Simulation summary

HSE06 ΔSCF on r²SCAN+rVV10 geometries predicts that a Hf atom (bonded to 4 F, and to 3 O of the surface) of intact adsorbed HfF4 on amorphous HfO2 with 6.7 OH per nm² (coverage 0.84 per nm²) (remark: its lab check passed, but had no case like this; one small patch, and a learned potential made the glass; less sure for a transition metal in a compound) has a XPS chemical shift of Hf 4f7/2 from the substrate component of 1.51 eV.